[MACE-MPA-0 (machine-learned potential)] TaNbN2 (P-6m2): frequency of the lowest Γ-point optical mode (negative values denote imaginary frequencies) = 161.8 cm⁻¹